Calculated properties

[PW91] ScFeRh (Imma): magnetic moment = 0.75 μB/atom
[optB88-vdW] Ca2CoAg (P4/mmm): magnetic moment = 0.15 μB/atom
[GGA-PBE] Fe3SnSi (R3m), +2% (0001) biaxial strain: magnetic moment = 1.13 μB/atom
[GGA-PBEsol] WMoZn12 (R-3m), -4.5% biaxial strain in the (0001) plane: magnetic moment = 0.00 μB/atom